Calculated properties

wurtzite AlN [P63mc], yttrium-zirconium pair (Y_Al–Zr_Al), charge 0, spin 1/2, about Cs symmetry, nucleus: Al with 4 N at 1.82 to 1.91 Å, 3.29 Å from the atom with the most spin, mean of 2 alike
functional: DFT-HSE06
remark: the isotropic part lacks core polarization
isotropic hyperfine parameter a for ²⁷Al: 3.70 MHz
²⁷Al dipolar hyperfine coupling b (A∥ = a_iso + 2b): 0.94 MHz